DFT results

Crystal & System & Functional & Remark & Work-function-corrected In 3d5/2 core-level shift relative to In bonded to 3 C in gaseous InMe3 (adsorbate-free surface Φ added) [eV] \\
\hline
bare CoSi2(111), ending in a Si-Co-Si trilayer & In atom (bonded to 3 C, and to Co of the surface) of intact adsorbed InMe3, coverage 0.91 per nm² & PBEsol ΔSCF on r2SCAN+rVV10 geometries & not checked against measurements; at best metastable, as a reacted form is lower & -2.78 \\